With CHGNet 0.3.0 (machine-learned potential), we obtain for HfWTi2O8 in P-4m2 ((110) plane strained biaxially by +3%, remaining dimensions unchanged) a strain energy of 19.48 meV/atom and a mean in-plane stress σ_∥ (positive = tensile) of 7.888 GPa.
With PET-OMat-S (machine-learned potential), we obtain for L10 NiFe a ΔE relative to P4/nmm of -39.42 meV/atom.
Calculations on TaCr4C5 in R-3m (spins alternating (11-20) planes) with DFT (PBEsol) yield a DOS near E_F (about ±0.4 eV) of 0.826 states/eV per atom.
Calculations on Co3Fe in P4/mmm with DFT (PBE) (remark: not the ground state) yield an atomic volume of 11 Å³/atom.